When cubic La2Si2O7 (space group Fd-3m) is calculated with r²SCAN+rVV10, the E_form is -3.15 eV/atom.
When orthorhombic TeMoO6 (space group Cmmm) is calculated with DFT-PBE, the E_form is -1.29 eV/atom.